formula & system & functional & remark & IE of occupied level 25, numbered from the top with degenerate levels merged [eV] & IE of occupied level 26, numbered from the top with degenerate levels merged [eV] & IE of occupied level 27, numbered from the top with degenerate levels merged [eV] & IE of occupied level 28, numbered from the top with degenerate levels merged [eV] \\
\hline
gaseous Cu(O2CH)2 & name: bis(formato)copper & G0W0@ωB97X-D3(BJ)//ωB97X-D3(BJ) & not checked against measurements & 20.9 & 21.1 & 30.9 & 34.1 \\